Simulation summary

CsPb$_2$F$_5$ (I4/mmm, tetragonal)
functional: WC
effective mass of electrons: 0.42 m_e

Ca$_4$Sn$_2$Te$_3$Se$_3$ (C2/m, monoclinic)
functional: r²SCAN
remark: doubtful
effective mass of electrons: 0.30 m_e

NaLi$_3$Cl$_3$Br (Pm$\bar{3}$m, cubic)
functional: DFT-LDA
effective mass of electrons: 0.39 m_e

calcite-type magnesium carbonate
functional: GGA-PBEsol
effective mass of electrons: 1.18 m_e

InGa2Al3Se3S3 (P31m)
functional: r²SCAN+D3(BJ)
effective mass of electrons: 0.54 m_e

CsNa$_4$CuO$_2$Se (P4/mmm, tetragonal)
functional: HSE12
effective mass of electrons: 0.65 m_e

Au$_2$Al$_2$SeS$_3$ (C2, monoclinic)
functional: r²SCAN
effective mass of electrons: 0.34 m_e

RbScPH (P6$_3$mc, hexagonal)
functional: r²SCAN
effective mass of electrons: 1.61 m_e